{"formula": "superlattice of alternating (001) layers of rock-salt MgO and ZnO", "case": "repeating sequence of 1 then 1 cation planes, unstressed cell", "xc": "r²SCAN+rVV10", "remark": "not checked against measurements", "formation energy from 0.5 MgO (rock salt) + 0.5 ZnO (wurtzite) [meV per formula unit]": 68.8}